Q: What does r2SCAN give for tetragonal YC₂ (-3% uniaxial strain along [001])?
A: The lowest zone-center optical phonon frequency (negative if imaginary) is 314.8 cm^-1.

Q: What does PET-OMAD-S (machine-learned potential) give for CaRh₂P₂ in I4/mmm (remark: without LO-TO splitting)?
A: The highest optical phonon frequency at Γ is 439 cm^-1.

Measurements on Ag (Fm-3m) find a C11 of 120 GPa (fcc, single crystal, 298 K), a C12 of 93.4 GPa (fcc, 298 K), a C44 of 46.1 GPa (fcc, 298 K), a Poisson's ratio of 0.38 (fcc), a longitudinal speed of sound of 3704 m/s (isotropic, derived from tabulated elastic moduli) and a transverse speed of sound of 1.61 km/s (isotropic).
Task: estimate the LDA result for fcc Ag.
Answer: C11 162.3 GPa, C12 124.8 GPa, C44 65.12 GPa, isotropic Poisson ratio (VRH) 0.368, polycrystalline longitudinal elastic wave velocity vl 4.137 km s⁻¹ and vt (polycrystal) 1.889 km s⁻¹

Q: What does PBEsol give for B4 ZnO (+3.6% biaxial strain in the (0001) plane, other dimensions held)?
A: The mean nearest-neighbour (NN) spacing is 2.017 Å, the shortest center-to-vertex distance in the O coordination polyhedron is 2.017 Å and the longest O bond length in the first coordination shell is 2.021 Å.

Task: estimate the PBE result for beta-LiAl (-2% biaxial strain in the (001) plane).
Answer: volume 15.8 Å³/atom

Measurements on unstrained Pd (Fm-3m) find a band gap of 0 eV (a metal, no gap).
Task: estimate the AM05 result for face-centered cubic Pd (+3.38% shear strain between [110] and [001]).
Answer: calculated band gap Eg 0.00 eV

In experiments on unstrained CdF2 (Fm-3m), the density is 6.33 g/cm³ (298 K).
Q: What does PBEsol give for cubic CdF₂ (+0.75% biaxial strain in the (001) plane)?
A: The density ρ is 6.370 g/cm^3, the mean nearest-neighbour (NN) spacing is 2.335 Å, the shortest center-to-vertex distance in the Cd coordination polyhedron is 2.335 Å, the longest Cd bond length in the first coordination shell is 2.335 Å and the (001) out-of-plane strain is -0.580 %.

Task: estimate the PET-MAD-S 1.6 (machine-learned potential) result for RuNbN₂ in P3̄m1.
Answer: C11 -76.81 GPa, C12 476.7 GPa, C13 89.62 GPa, C33 427.3 GPa and C44 -29040 GPa

When MgSe (zinc blende, F-43m) is measured, the band gap is 4.05 eV (300 K).
Q: What does HSE06@PBE give for MgSe in Cmc2₁?
A: The calculated band gap Eg is 3.56 eV.

Task: estimate the PBEsol result for ReGa₂ in P6₃/mmc.
Answer: formation enthalpy 0.33 eV/atom

When Hf (hexagonal, P63/mmc) at ambient pressure is measured, the bulk modulus is 110 GPa.
Task: estimate the PBEsol result for hcp Hf (at 4.5 GPa).
Answer: bulk modulus 130 GPa

Q: What does PET-OMat-S (machine-learned potential) give for GaAlN2 in P4/mmm (+0.75% uniaxial strain along [110])?
A: The strain energy is 0.386 meV/atom and the uniaxial stress (tension positive) is 1.797 GPa.

Q: What does PBEsol give for TiSi2C3 in P3m1?
A: The a-axis lattice constant is 3.143 Å, the cell length c is 7.862 Å, the density ρ is 3.457 g/cm^3, the mean nearest-neighbour (NN) spacing is 1.913 Å, the shortest center-to-vertex distance in the Ti coordination polyhedron is 1.983 Å and the longest Ti bond length in the first coordination shell is 2.070 Å.

Q: What does SCAN give for GaBP₂ in P3m1 (+3.6% biaxial strain in the (0001) plane)?
A: The volume is 16.9 Å³/atom.

Q: What does WC give for Lu2VPO8 in I-4m2 (remark: doubtful: it includes the strain energy of another functional's geometry)?
A: The mixing enthalpy with respect to I41/amd LuPO₄ and I41/amd LuVO₄ is 6.788 meV/atom.

Q: What does r2SCAN give for TaWCo₆ in P6̄m2?
A: The C33 is 551.4 GPa, the C44 is 130.6 GPa, the isotropic Poisson ratio (VRH) is 0.282, the polycrystalline longitudinal elastic wave velocity vl is 6.127 km s⁻¹, the vt (polycrystal) is 3.375 km s⁻¹ and the elastic Debye temperature θD is 497.4 K.